Simulation summary

Ir1 Si1 (space group Pnma), S bound to the Ir vacancy, S next to 4 Si and 1 Ir by PBEsol on rescaled r2SCAN geometries (remark: not checked against measurements) -> binding energy of interstitial S to the vacancy (positive if they attract, without zero-point energy) 2.46 eV, binding energy of interstitial S to the vacancy (positive if they attract, with zero-point energy from r2SCAN) 2.48 eV
Rh1 Si1 (space group Pnma), S bound to the Si vacancy, S next to 6 Rh and 2 Si by r2SCAN+rVV10 on rescaled r2SCAN geometries (remark: not checked against measurements) -> binding energy of interstitial S to the vacancy (positive if they attract, without zero-point energy) 5.55 eV, binding energy of interstitial S to the vacancy (positive if they attract, with zero-point energy from r2SCAN) 5.58 eV